Computed values

compound	symmetry	theory	calculated band-gap energy [eV]
Cu$_3$Ag$_2$Zn$_4$	C2/m, #12	DFT-r2SCAN	0.00
V3Te2Se2	C2/m	DFT-r2SCAN	0.00
Na$_2$SrThBr$_8$	P2/m, #10	DFT-HSE06	4.39
Mg$_3$HfZr$_2$N$_6$	C2/m, #12	DFT-HSE06	2.07
Ti2KBr8	#2	DFT-HSE06	1.44
Ni2GaAs	P21/c	DFT-HSE06	0.00
CsCeBeSe$_4$	P2$_1$/m, #11	r2SCAN+rVV10	0.00
Y5CuIn4	P4/mmm	DFT-r2SCAN	0.00